Calculated properties

crystal, symmetry, system, theory, remark, ionization energy [eV]
BaIn2Te4, I422, "(100) surface, 4.2 Å film", PBEsol, -, 5.44
gallium(III) sulfide, -, 2D sheet, r²SCAN+rVV10, -, 6.93
(11-20) CuHfNS surface, "R-3m, #166", 7.2 Å thick, PBEsol, -, 5.17
(11-20) cesium tribromide surface, "R-3m, #166", 16.0 Å thick, HSE06, -, 7.03
I2S2Zr, "C2/m, #12", "2D sheet, 2-layer-thick film", HSE06+D3, -, 6.66
MgCu2SiSe3Te, Cm, "(010) surface, 4.1 Å film", HSE06, -, 5.98
TmVO4, I41/amd, "(110) surface, 5.0 Å film", HSE06, -, 8.76
(10-10) ordered Cd0.5Hg0.5S surface, "R-3m, #166", 5.9 Å thick, SG4, -, 4.27
I7Ta3Te, "P63mc, #186", "2D sheet, 2-layer-thick film", HSE06+D3(BJ), doubtful, 5.69
(11-20) ordered CdS0.2Te0.8 surface, "R3m, #160", 4.5 Å thick, PBEsol, -, 5.48
(110) antifluorite rubidium oxide surface, -, 19.0 Å thick, r²SCAN, -, 2.17
antimony telluride, "P-3m1, #164", "2D sheet, 1-layer-thick film", HSE06+D3, -, 5.21
GeI2, P63mc, "sheet, 2 layers", rVV10, -, 6.04
(110) beryllium oxide surface, "F-43m, #216", 5.4 Å thick, rMGGAC, -, 7.66
platinum ditelluride, "P63mc, #186", "2D sheet, 1-layer-thick film", rev-vdW-DF2, -, 4.70
(11-20) B2PSb surface, "R3m, #160", 6.9 Å thick, HLE16, -, 6.26
(010) cesium selenide surface, "Fdd2, #43", 4.8 Å thick, r²SCAN, -, 2.70
cadmium bromide, -, "Zn-for-Cd substitution in a sheet, 1 of 12 replaced", PBEsol, -, 7.16
(11-20) F6HgNaRb surface, "P312, #149", 8.8 Å thick, r²SCAN, -, 7.93
MoS4Te4W3, "Cm, #8", "2D sheet, 2-layer-thick film", rVV10, -, 5.09
(11-20) La2O6PtZn surface, "R-3, #148", 8.5 Å thick, HISS+SOC, -, 6.97
(010) ordered Sc0.2In0.8N surface, "Cm, #8", 3.5 Å thick, optB88-vdW, -, 4.72
SeTeZr, "C2/m, #12", "2D sheet, 2-layer-thick film", HSE06+D3(BJ), -, 5.26
K2CN2, C2/m, "(100) surface, 5.4 Å film", r²SCAN+D3(BJ), -, 2.66